Computed values

We ran r²SCAN+rVV10 on Cs2CaICl3 (Cmcm) and found that its net spin moment is 0.0 μ_B/atom. When ThNH (F-43m) is calculated with r²SCAN, the net spin moment is 0.0 μ_B/atom. We ran r²SCAN+rVV10 on ordered In0.2Al0.8As (Cc) and found that its net spin moment is 0.0 μ_B/atom. When TlSb4F13 (I-4) is calculated with r²SCAN+rVV10, the net spin moment is 0.0 μ_B/atom. When SmMoO4 (C2/c) is calculated with r²SCAN+U (remark: 4f moments left out), the net spin moment is 0.0 μ_B/atom. When Li2Ni3Fe2O7 (Cm) is calculated with r²SCAN+U, the net spin moment is 0.0 μ_B/atom. We ran r²SCAN+rVV10 on CsRbMg2Bi2 (P4mm) and found that its net spin moment is 0.0 μ_B/atom. When RbGeSi2As3 (Cmc21) is calculated with r²SCAN, the net spin moment is 0.0 μ_B/atom. We ran r²SCAN+rVV10 on Cd2HfF8 (I-42m) and found that its net spin moment is 0.0 μ_B/atom. When In3Hf4Ta3O20 (P-1) is calculated with r²SCANh, the net spin moment is 0.0 μ_B/atom. We ran r²SCAN on Y2Fe3Ir (R-3m) and found that its net spin moment is 1.1 μ_B/atom. We ran r²SCAN on Eu2InN (Cmcm) and found that its net spin moment is 0.0 μ_B/atom.